Simulation summary

formula; system; functional; remark; nearest-neighbour C_ads–Si_surf distance [Å]; nearest-neighbour C_ads–Mo_surf distance [Å]; nearest-neighbour O_ads–Si_surf distance [Å]; internal C-H bond length of the adsorbate [Å]; internal C-O bond length of the adsorbate [Å]
HCO adsorbed on the Si-terminated Mo3Si(110) surface pre-covered by 11.1 C nm⁻²; 1.35 nm² cell; rev-vdW-DF2; "the surface itself rearranges; the layer rearranges into a lower form than its reference; the layer has a lower arrangement that the search missed; may include a further rebuilding of the surface"; 2.00; 2.24; 1.70; 1.10; 1.44